r2SCAN meta-GGA predicts that CaLuMn4Si4 in P4/mmm, #123 has an enthalpy of formation of -0.5 eV atom⁻¹.
r2SCAN meta-GGA gives Na2GeTeO6 in P-31c, #163 an enthalpy of formation of -1.7 eV atom⁻¹.
GGA-PBE predicts that Ta2CN in R-3m has an enthalpy of formation of -0.8 eV atom⁻¹.
r2SCAN meta-GGA predicts that CsLuSe2 in P63/mmc, #194 has a volume of 31 Å³ per atom.
r2SCAN meta-GGA gives Mn4O3F5 in Imm2, #44 a net magnetic moment μ of 0.0 Bohr magnetons per atom.
r2SCAN+U predicts that Fe2V3O8 in Cm has a net magnetic moment μ of 0.0 Bohr magnetons per atom.
DD-r2SCANH with spin-orbit coupling predicts that TlBa2SbO6 in R-3 has a calculated energy gap of 2.1 eV.
r2SCAN+rVV10 predicts that TlSbO4 in I41md, #109 has a theoretical density of 8.39 g/cm3 and a cohesive energy Ec of 4.00 eV atom⁻¹.